Simulation summary

Q: What does DFT (LDA) give for a BaPd2GaSb(100) slab in No. 129 (thickness t = 6.9 Å)?
A: The DOS near EF (about ±0.2 eV) is 0.798 states/eV per atom.

Task: estimate the HSEsol result for L12 VCo3.
Answer: DOS near EF (about ±0.2 eV) 0.306 states/eV per atom and average band velocity magnitude at EF 4.603 10⁵ m/s

Task: estimate the DFT-PBEsol result for a CoNi2Sn4(001) slab in No. 12 (thickness t = 15.0 Å).
Answer: DOS near EF (about ±0.2 eV) 0.569 states/eV per atom

Task: estimate the DFT (LDA) result for ZrNb2N in No. 129.
Answer: DOS near EF (about ±0.2 eV) 0.746 states/eV per atom

Task: estimate the DFT-PBEsol result for the (010) surface of VPd6Cu5 in Cmmm (5.8 Å film).
Answer: DOS near EF (about ±0.2 eV) 0.596 states/eV per atom

Task: estimate the DFT (LDA) result for a (001) film of MgZrSn (about 8 Å thick (on the ordered crystal's own axes), with Pb for the outermost Sn).
Answer: DOS near EF (about ±0.2 eV) 0.772 states/eV per atom

Task: estimate the DFT-HSE06 result for a slab model of the (110) surface of Sc5GeS4 (approximately 12 Å thick, {210} in cubic notation, with yttrium replacing the outermost scandium).
Answer: DOS near EF (about ±0.2 eV) 0.381 states/eV per atom

Q: What does DFT-PBEsol give for a CoMoP2(10-10) slab in No. 194 (thickness t = 14.2 Å)?
A: The DOS near EF (about ±0.2 eV) is 0.578 states/eV per atom.